With PBEsol + dilute-defect thermodynamics with r2SCAN vibrations, we obtain for Alᵢ in orthorhombic ZrAl (#63) (most stable open-site configuration found, dumbbells excluded) (remark: not checked against measurements) a log10 of the equilibrium defect site fraction (per lattice site) at 400 °C, on-stoichiometry of -18.2, a log₁₀ of the thermal-equilibrium defect concentration per lattice site at 400 °C for an 0.2 at.% Al excess of -15.4 and a log₁₀ of the thermal-equilibrium defect concentration per lattice site at 400 °C for an 0.2 at.% Zr excess of -21.1.